Task: estimate the r2SCAN+rVV10 result for a neutral fluorine vacancy (V_F) (site 2 of 2) in CaIrO3-type sodium zinc fluoride (periodic cell with 30 atoms).
Answer: cell spin magnetic moment 1 μB and largest local spin magnetic moment μ_spin 0.141 μB